[HSE06] Hf4S4TeSe3, two-dimensional crystal: ionization potential (IP) = 5.94 eV
[rVV10] Pb5SnO6 in Pm, sheet, 2 layers (remark: doubtful): ionization potential (IP) = 3.89 eV